Computed values

RPBE gives the fcc-Ir(111)/bcc-Ta(110) (7 ML)/fcc-Ir(111) junction (films in order from the bottom, supercell of 6/5/6 surface cells, strained ≤ 0.9% to match, close-packed rows of each film at 19° then 19° to those of the film below, lower and upper leads as twin variants) (remark: the same calculation in r2SCAN missed its lab check; an idealized interface) an adhesion energy per unit area between the Ta and the upper Ir of 4.86 J m⁻². r2SCAN gives the coincidence interface of Cu(111) with N-terminated WC-type TaN(0001) (domain-matched at 4:3 surface unit cells, 30° twist, TaN carrying strains of -0.6% and -0.6%) (remark: this method missed its lab check; an idealized interface; the parted face is only metastable) an interfacial adhesion energy of 2.38 J m⁻². RPBE gives the fcc Cu(111) / Mo-terminated A15 Mo3Al(001) junction (bottom layer first, 18 lower to 4 upper surface cells, strain at most 2.2%, close-packed rows parallel) (remark: the same calculation in r2SCAN missed its lab check; an idealized interface) an adhesion work of Mo3Al atop Cu of 2.92 J m⁻². vdW-DF-cx gives the C11b MoSi2(110) / one sheet of h-BN / C11b MoSi2(110) junction (listed from the bottom up, matched at 1:3:1 surface cells, strained by up to 2.2%, close-packed rows parallel, taking the sheet's zigzag rows) (remark: the same calculation in r2SCAN missed its lab check; an idealized interface) a work of adhesion (between the h-BN and the upper MoSi2) of 0.94 J/m².